Calculated properties

an AbA CbC-stacked heterobilayer of Janus H-MoSTe (Te-Mo-S from bottom to top) on MoSe2 (registry given bottom first, anions in caps, strained to a shared lattice constant a) was studied in rev-vdW-DF2 (remark: not checked against measurements; sensitive to the choice of valence shells), where its total energy relative to the AbA BaB configuration equals 38.84 meV per unit cell and its perpendicular distance between facing atomic planes of neighbouring layers equals 3.510 angstrom.